| Compound | System | Method | Remark | Transition level above valence band of monolayer WS2 (-2/-3) [eV] |
|---|---|---|---|---|
| sulfur-vacancy–hydrogen complex near the interface of amorphous-HfO2-capped monolayer WS2 | located in the single layer of WS2, 1.5 Å off interface #1 | HISS | one site in one model; one charge is only metastable; the same calculation in HSE06 missed its lab check | 3.04 |